Simulation summary

DFT-HSE06 predicts that a near-interfacial V_Si center in a HfSiO4-on-Si(001) stack (4.6 Å into the silicon beneath its HfSiO4-covered top (001) surface (interface 1), position bonded to 4 Si) (remark: one site in one model; a nearby site is lower; a lower state of another sort isn't counted; not converged with the cell's size; this method missed its lab check) has an energy level above the valence band of silicon for a vertical change of charge state from +1 to 0 of 0.37 eV, an E(q = 0, geometry of q = +1) − E(q = 0, relaxed geometry) of 0.36 eV and a 1D configuration coordinate offset ΔQ, charge states +1/0 of 6.5 amu^½ Å. r²SCAN+rVV10 predicts that one Pt adatom on Si(111):Cl (one Cl on each surface Si) (remark: the adatom is metastable, as it's lower once it enters or rearranges the surface; it lies within the top layers, so is no ordinary adatom) has a nearest Si neighbor distance at the minimum-energy binding site of 2.37 angstrom, a vertical adatom height in the most favourable adsorption site, referenced to the clean surface's outermost atom of -2.18 angstrom and a size of the adatom's Hirshfeld spin moment at its lowest-energy binding site of 0.00 μ_B. DFT-HSE06 predicts that interstitial H near the interface of SiO2 on relaxed Si0.25Ge0.75(001) (site 8.6 Å into the Si0.25Ge0.75 layer from interface 1, +1 charge state bonded to 1 Ge + 1 Si, -1 charge state bonded to 1 Si) (remark: one site in one model; a metastable level; this method missed its lab check) has a defect transition level above the valence band of Si0.25Ge0.75 for charge +1 → 0, without lattice relaxation after the transition of 0.67 eV, an E(q = 0, geometry of q = +1) − E(q = 0, relaxed geometry) of 0.07 eV, a defect transition level above the valence band of Si0.25Ge0.75 for charge 0 → +1, without lattice relaxation after the transition of 0.52 eV, an E(q = +1, geometry of q = 0) − E(q = +1, relaxed geometry) of 0.08 eV and a 1D configuration coordinate offset ΔQ, charge states +1/0 of 1.6 amu^½ Å. PBEsol ΔSCF on r²SCAN+rVV10 geometries predicts that an F atom (bonded to 2 Al of the surface) of reacted F2 (split into 2 × F (on Al)) on clean AlN(10-10) (surface concentration Γ = 1.08 nm⁻²) (remark: its lab check passed, but had no case like this; other products may be lower) has a F 1s core-level binding energy (CLBE, from the surface's pre-adsorption vacuum level, aligned to one measured peak) of 691.62 eV. DD-r²SCAN gives a Zn atom occupying a Sn lattice site (Zn_Sn) in rutile SnO2 (μ_tot(q = 0) = 2 μB, μ_tot(q = -1) = 1 μB) (remark: the same atoms are lower as another defect; such values missed their lab check) a Franck–Condon relaxation energy in charge state 0 after a vertical transition from charge state -1 of 1.23 eV, a Huang–Rhys factor in charge state 0, starting from the geometry of charge state -1 of 40, an effective phonon frequency ħΩ for charge state 0 in the 0/-1 configuration coordinate diagram of 26 meV, a Franck–Condon relaxation energy in charge state -1 after a vertical transition from charge state 0 of 1.38 eV, a Huang–Rhys factor in charge state -1, starting from the geometry of charge state 0 of 40 and an effective phonon frequency ħΩ for charge state -1 in the 0/-1 configuration coordinate diagram of 30 meV. rev-vdW-DF2 predicts that BCl3/(2×2)-O/Pt(111) with a quarter monolayer of fcc-site O (not dissociated, surface concentration 0.94E14 cm-2) (remark: not checked against measurements; partly dissociated, with a bond stretched by over 18%; a bond of the surface opens) has an energy of adsorption, negative when adsorption is favorable of -1.63 eV. HSE06 ΔSCF on r²SCAN+rVV10 geometries predicts that an F atom (bonded to B, and to Hf of the surface; one of 2 alike) of intact adsorbed BF3 on surface-fluorinated monoclinic HfO2(001) bearing 7.6 bridging fluorine atoms per square nanometer (surface concentration Γ = 0.95 nm⁻²) (remark: not checked against measurements; one of several forms of this termination; the surface is metastable, as it has a lower form) has a F 1s binding energy minus that of F bonded to B in gaseous BF3 of -2.75 eV. PBEsol (partly with r²SCAN force constants) + T-matrix predicts that a Mg atom occupying a Ge lattice site (Mg_Ge) in zinc-blende Ge0.5Si0.5 (ordered structure, -2 charge state) (remark: not checked against measurements; the change in the bonds probably reaches beyond the atoms calculated; the real, disordered material conducts heat much less well) has a frequency of the lowest phonon-scattering resonance, sharp or broad, determined from scattering phase shifts of 2.5 THz. DFT-r2SCAN predicts that an O atom (bonded to 3 Ga; 2.80 Å from the defect) at an O vacancy (charge 0; the missing O was bonded to 1 In and 2 Ga; nearest metals Ga at 1.3 Å, In at 1.9 Å, Ga at 2.0 Å, Zn at 3.3 Å and Ga at 3.4 Å) in amorphous In-Ga-Zn oxide (In:Ga:Zn = 1:4:1) (remark: such values missed their lab check; a learned potential made the glass) has a C_Q(¹⁷O) of 4.90 MHz and a quadrupolar asymmetry parameter ηQ of 0.72. LAK on r²SCAN geometries gives an O atom (bonded to 2 In and 2 Ga at 1.95 to 2.28 Å) in amorphous In-Ga-O with In:Ga = 1:1 (no defects, quench #5) (remark: such values missed their lab check; a learned potential made the glass) a C_Q(¹⁷O) of 1.84 MHz. harmonic transition-state theory on optB88-vdW//rev-vdW-DF2 predicts that the loss of one I atom from adsorbed SiClI2 to the Si/Ti-terminated Ti5Si3(0001) surface, leaving SiClI* and I* (remark: the same calculation in rev-vdW-DF2 missed its lab check on barriers; the program warned about an electronic state) has a base-10 logarithm of the forward reaction rate constant in s⁻¹ at 200 °C of 6.6, a base-10 logarithm of the forward reaction rate constant in s⁻¹ at 300 °C of 7.6, a base-10 logarithm of the forward reaction rate constant in s⁻¹ at 400 °C of 8.4 and a log10 of the reverse rate coefficient in s⁻¹ per surface site at 300 °C, for unit coverages of the reacting species of -5.2. r²SCAN+rVV10//rev-vdW-DF2 gives RuO4 on H-precovered Ru(10-15) (14.8 H/nm²) (lateral cell area: 1.35 nm²) (remark: the same calculation in rev-vdW-DF2 missed its lab check on clean surfaces; the layer rearranges into a higher form than its reference, and a lower one may exist; the layer has a lower arrangement that the search missed) an Ead (negative = bound) of -5.40 eV.